Simulation summary

With r²SCAN, we obtain for Sn₂PbSi (C2) a formation energy of 0.17 eV/atom. Calculations on LiAgSe (F4̄3m) with r²SCAN yield a formation energy of -0.77 eV/atom.